An atomically thin sheet of MoTe2 was studied in HSEsol, where its calculated band gap equals 1.7 eV.
rock-salt CdS was studied in PBE, where its longitudinal speed of sound in a polycrystal equals 4.494 km/s, its transverse speed of sound in a polycrystal equals 2.408 km/s and its elastic Debye temperature equals 291.1 K. In the lab, CdS (P63mc) shows a longitudinal speed of sound of 4.5 km/s (300 K) and a Debye temperature of 215 K (from elastic constants, low-temperature limit, T = 0). In the lab, CdS (hexagonal, class 6mm, P63mc) shows a transverse speed of sound of 1800 m/s, or 1.8 km/s (piezoelectrically stiffened shear mode v4D).
Within PBE+rVV10L, CoNi4Si10 (Immm) is found to have a density of states within about 0.4 eV of the Fermi level of 0.238 states/eV per atom.
a NbMo2(10-10) slab (P-3m1) (11.6 Å thick) was studied in r2SCAN, where its mean distance to the nearest neighbour equals 2.630 Å, its distance between the film's outermost nuclei equals 9.993 Å and its shortest distance between two atoms equals 2.518 Å.
A S_Cl center in LaCl3 (P-3) (1-in-18 replacement) was studied in PBE, where its lattice constant a equals 7.631 Å, its lattice constant c equals 4.381 Å, its mean distance from the doped site to its 11 nearest neighbours equals 3.301 Å and its change in volume per atom equals 0.610 %.
Within r2SCAN, Sn substituting for Sb in Cu3SbSe4 (I-42m) (1 in 4) is found to have a density of states within about 0.4 eV of the Fermi level of 0.350 states/eV per atom.
Within PBE+D3(BJ), WSSe (R3m) is found to have a volume of 19 Å³/atom.
HfTiNb2O8 (Cm) was studied in PBE (remark: doubtful), where its density of states within about 0.4 eV of the Fermi level equals 0.212 states/eV per atom.